DFT results

[vdW-DF-C09] ZnCu3O4 (Pm-3m) (remark: doubtful: the cell and its end members may not have kept one structure): ZnO–CuO mixing energy (Fm-3m endmembers as reference) = -0.886 meV/atom
[PET-OMat-S (machine-learned potential)] CaZnPb2As4 (I-4): elastic tensor component C44 = 12.49 GPa, Poisson's ratio (Hill) = 0.384, longitudinal wave velocity of the polycrystalline aggregate = 3.122 km/s, polycrystalline shear wave velocity = 1.356 km/s, Debye temperature derived from elastic moduli = 144.6 K
[SevenNet-l3i5 (machine-learned potential)] HfNb3CN3 (Amm2): compression modulus = 282 GPa
[r²SCAN] n = 3 Ruddlesden–Popper Sr4Ti3O10: mean atomic volume = 12.6 Å³ per atom
[r²SCAN] Sc3In2GaN6 (P3m1) (remark: without LO-TO splitting): highest phonon wavenumber at q = 0 (without LO–TO splitting) = 682 cm^-1
[PET-MAD-S 1.6 (machine-learned potential)] Na2O (Pnma): isotropic average of the lattice thermal conductivity tensor at room temperature = 2.166 W/m-K, orientation-averaged phonon thermal conductivity at room temperature for isotopically pure material = 2.166 W/m-K
[PBEsol+D3(BJ)] Sr3S2Te (P-3m1) (remark: without LO-TO splitting): highest phonon wavenumber at q = 0 (without LO–TO splitting) = 254 cm^-1
[PET-OMat-S (machine-learned potential)] Y6Co4NiPd (I4/mmm), +1.2% axial strain in the [100] direction: lowest Γ-point phonon frequency excluding acoustic modes (imaginary reported as negative) = 61.57 cm^-1
[DD-r2SCANH] C3IN (P2_1/m): calculated VBM–CBM gap = 5.56 eV
[r2SCAN+SOC] Cu3BiS4 (I-42m) (remark: doubtful: it includes the strain energy of another functional's geometry): ΔHf = -0.28 eV per atom
[r²SCAN] Hf2Zr3MoN6 (P-62m): mean atomic volume = 11.5 Å³ per atom
[r2SCAN-L] Pd2Ni2GeSi (P4mm): mean atomic volume = 13.3 Å³ per atom
[PET-OMat-S (machine-learned potential)] CuNiP (P4/nmm): elastic tensor component C44 = 1.58 GPa, Poisson's ratio (Hill) = 0.454
[r²SCAN] Ag4Au2TaNbSe4S4 (Pmm2): mass density = 5.687 g/cm^3, nearest-neighbor distance averaged over all atoms = 2.443 Å, lattice parameter a = 8.494 Å, b = 8.931 Å, c lattice constant = 5.941 Å, mean bond length at the S site for 4-fold coordination = 2.476 Å
[SevenNet-l3i5 (machine-learned potential)] Ba6Bi3IBr2 (C2/m), cell parameters taken from Sr6Bi3IBr2 (remark: without LO-TO splitting): highest phonon wavenumber at q = 0 (without LO–TO splitting) = 120 cm^-1
[r2SCAN+rVV10] Mg2CdHgSe4 (I-4): ΔHf = -0.95 eV per atom
[HISS] Ni2CuAl3 (Cmmm), under an applied pressure of 20 GPa: calculated VBM–CBM gap = 0.00 eV
[PBEsol+SOC] YZn3Ru2 (Cmmm): density of states within about 0.2 eV of the Fermi energy = 0.698 states/eV per atom
[r²SCAN] Ga3AlAs2Sb2 (R3m), +1% axial strain in the [1-100] direction: lowest Γ-point phonon frequency excluding acoustic modes (imaginary reported as negative) = 42.01 cm^-1
[WC] Zr3C2Si (P6_3/mmc): ΔHf = -0.91 eV per atom
[HSE] LaHgAsO (P4/nmm): calculated Eg (direct) = 0.850 eV
[GGA-PBEsol] Mg2LiGaS4 (I-42m): conduction-band effective mass = 0.29 m₀
[rVV10] ZrSnSe3Te (P3m1): lowest Γ-point phonon frequency excluding acoustic modes (imaginary reported as negative) = 18.72 cm^-1
[HSEsol] TiAuGa (F-43m): calculated Eg (direct) = 1.353 eV
[GGA-PBEsol] Zr2PtIrSi2 (Pmn21): compression modulus = 210 GPa
[PET-OMAD-S+D3(BJ) (machine-learned potential)] Ga5AlN6 (P3m1): mean atomic volume = 11.0 Å³ per atom
[MACE-MPA-0 (machine-learned potential)] Nb2Ir3Pt3 (Fmmm): ΔHf = -0.56 eV per atom
[r²SCAN] Be2Cd2STe3 (Pmm2): mean atomic volume = 26.1 Å³ per atom
[HSE] ZnBr3 (C2): ΔHf = -0.84 eV per atom
[r²SCAN] InGaAl4As6 (P3m1): direction-averaged hole mass mh (harmonic mean) = 0.287 m₀
[HSE] Ti3Sn (Pm-3m), under uniaxial strain of +1% in the [111] direction, other dimensions fixed: density of states within about 0.2 eV of the Fermi energy = 0.846 states/eV per atom, energy relative to the unstrained structure = 1.501 meV/atom, longitudinal stress in uniaxial tension (+) or compression (−) = 2.563 GPa
[r2SCAN+SOC] CaZn2Si2 (I4/mmm): mean atomic volume = 17.9 Å³ per atom